{"compound": "Rh3BiO6", "space_group": "Cmmm, orthorhombic", "system": "T/K = 600", "method": "DFT-r2SCAN", "remark": "metallic, and in good metals electrons carry most of the heat; the lattice part leaves out scattering by electrons, so may be too high", "lattice thermal conductivity κ_L of an individual 100 nm crystallite along the a axis [W/(m K)]": 4.8, "intragranular κ_lat along the b axis (grain size 100 nm) [W/(m K)]": 4.9, "intragrain lattice thermal conductivity along c for a grain size of 100 nm [W/(m K)]": 6.0}